DFT results

PBEsol run on single cobalt adatom on Mo(110) whose surface layer is a quarter Si (remark: the same calculation in r2SCAN+rVV10 missed its lab check on metal adatoms; functionals disagree on its spin; the added element's arrangement is assumed) finished: E_ads (vs. isolated atom, negative = bound) = -5.098 eV
B2GP-PLYP-D3(BJ)//ωB97X-D3(BJ) run on the gas-phase dissociative ionization e⁻ + CHCl2I → CCl2I + H⁺ + 2 e⁻ (remark: this method's mean absolute error is over its lab check's limit) finished: minimum energy thermochemically required for the reaction at 0 K = 17.40 eV
binary-encounter-Bethe (BEB) theory on Hartree-Fock orbitals with an ωB97M-V threshold run on gaseous MoS2, name: molybdenum disulfide (remark: not checked against measurements; its ionization threshold is unsure; Hartree-Fock's electronic state may differ from DFT's) finished: k_iz (Maxwellian, T_e = 2 eV) = 6.5e-16 m³/s, k_iz (Maxwellian, T_e = 3 eV) = 4.4e-15 m³/s, k_iz (Maxwellian, T_e = 5 eV) = 2.4e-14 m³/s, k_iz (Maxwellian, T_e = 10 eV) = 1e-13 m³/s
PBEsol ΔSCF on r2SCAN+rVV10 geometries run on a-Al2O3 functionalized with OH at 7.2 groups/nm², surface O atom (bonded to H, and to S of the adsorbate; accepting an H bond from O, donating an H bond to O; 0.1 Å below the adsorbate-free surface's top heavy atom) beside reacted atomic S (turned into HOS (with OH from the slab, on Al)), θ = 0.90 nm⁻² (remark: its lab check passed, but had no case like this; one small patch, and a learned potential made the glass; the surface is metastable, as it has a lower form; other products may be lower) finished: oxygen 1s ionisation energy referred to the adsorbate-free surface's vacuum level after calibration against a single measured line = 537.71 eV, XPS chemical shift of O 1s from the substrate component = 1.66 eV
HSE06 on r2SCAN+rVV10 geometries run on GaN:Sc (layered hexagonal, planarity enforced, 50% of all cation sites, alternate (0001) planes doped), Ga24Sc24N48 supercell, cell shape and volume relaxed to zero stress (remark: this method missed its lab check) finished: computed band gap (counting any defect levels) = 1.61 eV
LDA run on anatase TiO2 supercell of 8 formula units with 1 Ti replaced by Pb and 1 O vacancy, single-domain Cm phase, lowest-energy configuration sampled, clamped at its stress-free lattice, 0 K, parent anatase axes ordered a ≤ b (remark: the same calculation in r2SCAN+rVV10 missed its lab check; the anatase cell is partly reconstructed) finished: large-signal ε_r (E ∥ a, ±1 MV/cm) = 33.3, electric-field-induced polarisation in the a direction at 1 MV/cm = 2.86 μC cm⁻², energy storage density (ESD) for a field of 1 MV/cm parallel to a = 1.42 J/cm³
r2SCAN+rVV10 run on isolated slab with 6 metal-atom layers built from bulk non-polar Pbcn Hf0.5Zr0.5O2 in the (010) orientation, indices defined for lattice constants 4.9, 5.7, 5.2 Å, hafnium and zirconium occupying alternate planes, nothing adsorbed (remark: this method missed its lab check) finished: percentage change from bulk in the separation of cation layers 1 and 2 (labelled from the surface whose vacuum level is higher) = -1.9 %, percentage change from bulk in the separation of cation layers 2 and 3 (labelled from the surface whose vacuum level is higher) = -0.5 %, percentage change from bulk in the separation of cation layers 3 and 4 (labelled from the surface whose vacuum level is higher) = -0.5 %, percentage change from bulk in the separation of cation layers 4 and 5 (labelled from the surface whose vacuum level is higher) = -0.7 %, percentage change from bulk in the separation of cation layers 5 and 6 (labelled from the surface whose vacuum level is higher) = -2.7 %
HSE06 ΔSCF on r2SCAN+rVV10 geometries run on pristine surface of amorphous InGaZnO4, C atom (bonded to 3 H and C) of intact adsorbed EtOH, θ = 0.86 nm⁻² (remark: its lab check passed, but had no case like this; one small patch, and a learned potential made the glass) finished: carbon 1s ionisation energy referred to the adsorbate-free surface's vacuum level after calibration against a single measured line = 290.91 eV
ωB97M-V//ωB97X-D3(BJ) run on breakup of the free negative ion ReI2⁻ into ReI and I⁻ fragments (remark: not checked against measurements; a ground state's spin is unsure) finished: D(0 K) = 3.01 eV
transition-state theory on r2SCAN+rVV10 run on bare Cu(111), reaction RuO4 → RuO3* + O* at a full inhibitor layer of butylamine (bound by BuNH2 → C4H10N* + ½ H2; 6.1 per nm²), 1.48 nm² cell, gas at 10 Pa (remark: not checked against measurements; from a constrained structure, not a true saddle; the adsorbed precursor is ionized, so this holds only at about one per cell; the rate leaves out the wait in a deeper state, so may be far too fast; the top may be a constrained point on the way into the layer; with estimated vibrations) finished: log10(net TOF / s⁻¹) at 150 °C, without competing reactions = -5.6, log10(net TOF / s⁻¹) at 250 °C, without competing reactions = -4.5, log10(net TOF / s⁻¹) at 350 °C, without competing reactions = -3.6
PBEsol run on polar orthorhombic (Pca2_1) Hf0.5Zr0.5O2, Y on 12.5% of cation sites, Ti on 6.25% of cation sites, compensating O vacancies on 3.12% of O sites, zero stress, single Hf13Zr13Y4Ti2O62 SQS, homogeneous polarization switching via Pbcm, O ions crossing the cation planes (remark: the same calculation in r2SCAN+rVV10 missed its lab check; real films switch at far lower fields) finished: E_c,int from the path's maximum slope, forward direction = 15.7 MV/cm, homogeneous-switching coercive field from the path's steepest slope, backward = 21.8 MV/cm
RPBE//r2SCAN+rVV10 run on clean Ru(0001), reaction Ru(EtCp)(NC4H4) → C11H12NRu* + H* (by C-H scission; Ru(EtCp)(NC4H4) = (ethylcyclopentadienyl)(pyrrolyl)ruthenium), 1.01 nm² of surface per supercell (remark: r2SCAN+rVV10 missed its lab check on barriers; crowded by its periodic images) finished: saddle-point energy relative to the isolated reactants = -0.23 eV
HSE06 on r2SCAN geometries run on amorphous In-Ga-Zn oxide (In:Ga:Zn = 1:3:6), Zn atom (bonded to 5 O; 2.64 Å from the defect) at interstitial H (charge -1; as a hydroxyl; nearest metals Ga at 2.3 Å, Zn at 2.4 Å, Zn at 2.5 Å, Zn at 2.6 Å and Zn at 2.6 Å) (remark: such values missed their lab check; a learned potential made the glass; metals trap two of the electrons, and in HSE06 such forms are almost never as stable as charge +1; includes a lasting rearrangement of the glass; the sign means little, as η is near 1) finished: zinc-67 quadrupolar coupling C_Q = -16.4 MHz
transition-state theory on r2SCAN+rVV10 run on clean TiN(100) surface, reaction Ru(dmbd)(CO)3 → Ru(dmbd)(CO)2* + CO* (Ru(dmbd)(CO)3 = tricarbonyl(2,3-dimethylbutadiene)ruthenium) at a full inhibitor layer of butanal (bound by butanal → C4H7O* + ½ H2; 5.6 per nm²), less one molecule per cell,, supercell area 1.78 nm², p_gas = 10 Pa (remark: not checked against measurements; a higher saddle may lie on the way; a spectator ligand has slipped on or left its metal; a structure isn't fully relaxed; from a constrained structure, not a true saddle; its electronic state is in doubt; the product can fall back, so it assumes a further step that takes 1 s; with estimated vibrations) finished: log10(net TOF / s⁻¹) at 150 °C, without competing reactions = -30.2, log10(net TOF / s⁻¹) at 250 °C, without competing reactions = -27.5, log10(net TOF / s⁻¹) at 350 °C, without competing reactions = -25.7
r²SCAN run on amorphous oxide of In and Ga in the atomic ratio 3:1, H atom (neighbours In at 1.83 Å (which has 4 O), In at 1.97 Å (4 O); nearest O at 2.40 and 2.46 Å) at interstitial H (charge -1; as H on metal; nearest metals In at 1.8 Å, In at 2.0 Å, Ga at 2.4 Å, In at 2.9 Å and In at 3.5 Å) (remark: such values missed their lab check, which had only other elements; a learned potential made the glass; usually not the lowest form at this charge; includes a lasting rearrangement of the glass; the sign means little, as η is near 1) finished: C_Q (e²qQ/h) of ²H = 0.040 MHz, quadrupole asymmetry parameter η = 0.90
B2GP-PLYP-D3(BJ)//ωB97X-D3(BJ) run on O⁻ + Te channel in DEA to gaseous TeO (remark: not checked against measurements) finished: minimum energy thermochemically required for the reaction at 0 K = 2.34 eV